PET-MAD-S 1.6 (machine-learned potential) run on CuInTe2 (space group Pmn21) (remark: without LO-TO splitting) finished: highest optical phonon frequency at Γ = 186 cm^-1
DFT (PBEsol) run on trigonal PbLaRbF6 (space group P3, No. 143), lattice parameters set to CsLaPbF6 values (remark: without LO-TO splitting) finished: highest optical phonon frequency at Γ = 371 cm^-1
HISS run on Sn4S7O (space group P1) finished: calculated VBM–CBM gap = 3.4 eV
HSE06 hybrid DFT run on tetragonal Ti3Pt3Ge2Sn (space group I-4m2, No. 119) finished: calculated VBM–CBM gap = 1.5 eV
PET-OMat-S (machine-learned potential) run on hexagonal ZnRuZr (space group P-62m, No. 189) finished: mean atomic volume = 17 A^3/atom
DFT (PBEsol) run on tetragonal BiZn4CsAs2 (space group P4/mmm, No. 123), 1 GPa finished: mean atomic volume = 24 A^3/atom
DFT (PBEsol) run on orthorhombic HgCd2BeSe4 (space group Pmm2, No. 25) finished: mean atomic volume = 25 A^3/atom
DFT (PBEsol) run on monoclinic ordered Sr0.5Ca0.5Al2O4 (space group Pm, No. 6) finished: mean atomic volume = 11 A^3/atom
PET-MAD-S 1.6 (machine-learned potential) run on tetragonal PdNb6W (space group I4/mmm, No. 139) finished: Voigt–Reuss–Hill shear modulus = 48.52 GPa, VRH Young's modulus = 131.4 GPa, c11 = 230.6 GPa, c12 = 114.5 GPa, c13 = 115.0 GPa, c33 = 206.7 GPa
PET-OMAD-S (machine-learned potential) run on cubic Ti2C (remark: without LO-TO splitting) finished: highest optical phonon frequency at Γ = 710 cm^-1
SG4 run on L12 Pt3Hf, -1.5% (001) biaxial strain finished: mean density of states in a window of roughly ±0.2 eV centred on E_F = 0.061 states/eV per atom, strain energy E_s = 9.632 meV/atom, mean in-plane stress σ_∥ (positive = tensile) = -6.655 GPa
DFT (PBEsol) run on hexagonal TaZrSi (space group P-62m, No. 189) finished: lowest optical-branch frequency at the BZ center (negative for an imaginary mode) = -59.51 cm^-1
DFT (PBEsol) run on CuAuCdGeS3Te (space group P1), at 2 GPa finished: mean atomic volume = 22 A^3/atom
DFT (PBEsol) run on monoclinic La6Sb3Se2S (space group C2/m, No. 12), uniaxial [010] strain of -3% finished: mean atomic volume = 29 A^3/atom
MACE-MPA-0 (machine-learned potential) run on Ca4MgAg (space group P4/mmm) finished: lowest optical-branch frequency at the BZ center (negative for an imaginary mode) = 54.78 cm^-1
HSE06 hybrid DFT run on Cs5RbAu4I2 (space group C2/m) finished: D_calc = 4.637 g/cm3, average nearest-neighbor distance ⟨d_NN⟩ = 3.707 Å, cell parameter a = 9.218 Å, b lattice parameter = 16.01 Å, c = 9.217 Å, angle β between the conventional lattice vectors a and c = 109.4 degrees